Computed values

Mn5Ni (space group Amm2), +1% uniaxial strain along [010]
functional: DFT-PBEsol
DOS near E_F (about ±0.2 eV): 1.294 states/eV per atom
E(ε) − E(0): 1.029 meV atom⁻¹
axial stress under uniaxial loading (tensile positive): 3.213 GPa